First-principles data

We ran HSE06 on r2SCAN geometries on an O atom (bonded to 1 In and 2 Ga; 3.97 Å from the defect) at an O vacancy holding one H (charge -1; as H on metal; the missing O was bonded to 3 In and 1 Zn; nearest metals Zn at 1.7 Å, In at 2.0 Å, In at 2.3 Å, In at 2.3 Å and Zn at 3.0 Å) in amorphous InGaZnO$_4$ (a-InGaZnO$_4$) (remark: such values missed their lab check; a learned potential made the glass; it may ionize in a larger cell; metals trap two of the electrons, and in HSE06 such forms are almost never as stable as charge +1) and found that its ¹⁷O QCC (C_Q) is 4.02 MHz.
We ran DFT (r2SCAN) on an O atom (bonded to 2 In, 1 Ga and 1 Zn; to 1 In, 1 Ga and 1 Zn without the defect; 2.54 Å from the defect) at an O vacancy holding one H (charge -1; as H on metal; the missing O was bonded to 1 In, 1 Ga and 1 Zn; nearest metals In at 2.2 Å, In at 2.6 Å, Ga at 3.3 Å, Zn at 3.6 Å and Ga at 3.8 Å) in amorphous In-Ga-Zn oxide (In:Ga:Zn = 2:1:1) (remark: such values missed their lab check; a learned potential made the glass; it may ionize in a larger cell; metals trap two of the electrons, and in HSE06 such forms are almost never as stable as charge +1; includes a lasting rearrangement of the glass) and found that its ¹⁷O QCC (C_Q) is -3.40 MHz and its quadrupole asymmetry parameter η is 0.73.
We ran LAK on r2SCAN geometries on an O atom (bonded to 2 In and 2 Ga; to 2 In and 1 Ga without the defect; 3.50 Å from the defect) at an O vacancy holding one H (charge -1; as H on metal; the missing O was bonded to 1 In, 1 Ga and 1 Zn; nearest metals Ga at 1.4 Å, In at 1.8 Å, Zn at 2.2 Å, In at 3.2 Å and Zn at 3.3 Å) in amorphous oxide with a metal composition of In:Ga:Zn = 4:2:3 (remark: such values missed their lab check; a learned potential made the glass; it may ionize in a larger cell; metals trap two of the electrons, and in HSE06 such forms are almost never as stable as charge +1) and found that its ¹⁷O QCC (C_Q) is 2.72 MHz.
We ran DFT (r2SCAN) on an O atom (bonded to 3 Ga at 1.85 to 1.90 Å) (the higher in coupling of 2 such) in amorphous oxide with a metal composition of In:Ga:Zn = 1:2:1 (defect-free, quenched sample 4) (remark: such values missed their lab check; a learned potential made the glass) and found that its ¹⁷O QCC (C_Q) is 6.20 MHz and its quadrupole asymmetry parameter η is 0.26.